DFT results

According to r2SCAN + T-matrix and Boltzmann transport, Mg$_{Hf}$ in monoclinic HfO$_2$ (charge state +1, 1 unpaired electron, free-carrier scattering neglected, defect concentration 1 × 10²⁰ cm⁻³) (remark: this method missed its lab check on dopants that give free carriers; leaves out scattering by the defect's spin or reorientation; the host's anharmonic force constants fit less well than usual; rough, as a distortion around the defect is nearly unstable) has an average inverse relaxation time for phonon-defect scattering at 1.5 THz (mass term only) of 0.75 ns⁻¹, an average inverse relaxation time for phonon-defect scattering at 2 THz (mass term only) of 2.3 ns⁻¹, an average inverse relaxation time for phonon-defect scattering at 3 THz (mass term only) of 13 ns⁻¹, an average inverse relaxation time for phonon-defect scattering at 4 THz (mass term only) of 38 ns⁻¹, an average inverse relaxation time for phonon-defect scattering at 6 THz (mass term only) of 51 ns⁻¹ and an average inverse relaxation time for phonon-defect scattering at 8 THz (mass term only) of 18 ns⁻¹.
According to HSE06 (partly with r2SCAN force constants) + T-matrix and Boltzmann transport, Pb$_{Zn}$ in wurtzite OZn (electrically neutral, 1x10^20 defects/cc) (remark: the same calculation in r2SCAN missed its lab check) has an average inverse relaxation time for phonon-defect scattering at 1.5 THz (mass term only) of 10 ns⁻¹, an average inverse relaxation time for phonon-defect scattering at 2 THz (mass term only) of 87 ns⁻¹, an average inverse relaxation time for phonon-defect scattering at 3 THz (mass term only) of 34 ns⁻¹ and an average inverse relaxation time for phonon-defect scattering at 4 THz (mass term only) of 30 ns⁻¹.